Computed values

1. substitutional gallium (Ga_Hf) near the interface in an amorphous HfO$_{2}$-on-In$_{3}$GaZn$_{2}$O$_{8}$ stack, both layers amorphous, d = 1.2 Å from interface 2 into a-HfO$_{2}$, local coordination 6 × O: hybrid DFT (HSE06) (remark: one site in one model) total spin magnetic moment (q = -1) 0.00 μB, distance from the Ga atom to its nearest bonded neighbor, O, in the -1 charge state 1.912 Å, intrinsic atomic orbital (IAO) partial charge of Ga in charge state -1 1.01 e
2. interstitial O near the interface of ZrO$_{2}$/SiO$_{2}$ on Si(001), 1.5 Å into the amorphous SiO2 from interface 3, the second interface of SiO2 with ZrO2, bonded to 1 O + 1 Si at charge 0, bonded to 2 Si at charge -2: hybrid DFT (HSE06) (remark: one site in one model) total spin magnetic moment (q = -1) 1 μB, distance from the O atom to its nearest bonded neighbor, Si, in the -1 charge state 1.620 Å, intrinsic atomic orbital (IAO) partial charge of O in charge state -1 -0.71 e, maximum on-site spin moment from Hirshfeld partitioning, on O, charge state -1 0.51 μB
3. vacancy on the Si site with added H near the HfSiO$_{4}$/Si(001) interface, top interface HfSiO$_{4}$/Si(001), no. 1, 3.1 Å on the Si side: hybrid DFT (HSE06) (remark: one site in one model) total spin magnetic moment (q = -1) 0.00 μB, distance from the H atom to its nearest bonded neighbor, Si, in the -1 charge state 1.488 Å, intrinsic atomic orbital (IAO) partial charge of H in charge state -1 -0.11 e
4. near-interface O vacancy in HfO$_{2}$/Ge(001), 0.2 Å into the amorphous HfO2 from interface 2, the lower (001) face of Ge against HfO2, at a site bonded to 2 Ge + 1 Hf: hybrid DFT (HSE06) (remark: one site in one model) total spin magnetic moment (q = 0) 0.00 μB, shortest Ge-Ge distance across the vacancy in charge state 0 2.61 Å